At the PET-OMat-S+D3(BJ) (machine-learned potential) level, AlS in P63mc shows a volume of 21.3 Å3/atom.
According to r2SCAN meta-GGA, In3GaN4 in P-43m has a volume of 14.5 Å3/atom.
At the DFT (PBEsol) level, Sc2GaAl2Sb5 in Cm (Cm chemical order, 50% hetero-pairs) shows a volume of 31.2 Å3/atom.
According to PET-MAD-S 1.6 (machine-learned potential), Cu2NiO3 in P42/mmc (+2.4% uniaxial deformation along [110]) has a volume of 10.3 Å3/atom.